## orthorhombic Nb2Ni4O9 in Pbcn, (101) surface plane, terminated by O (out of 5 O), with O, Ni, 4 O (out of 5 O), Nb, Ni, Ni2Nb, 6 O, Ni2Nb, Ni, Nb and 5 O beneath
r2SCAN+U results
occupied surface-state level above the bulk VBM: 0.18 eV
energy of the lowest unoccupied surface state below the CBM: 0.56 eV
mean of the two principal surface stresses (tension positive): 0.9 N/m

## rhombohedral Ni4O8Zn in R-3m, (10-11) surface plane, O-terminated, with O and ZnNi2 beneath and, on the other side, terminated by 2 O, with 2 Ni beneath
r²SCAN results
averaged surface energy E_surf: 1.39 J/m²
average tensile surface stress (τ_11 + τ_22)/2: 1.7 N/m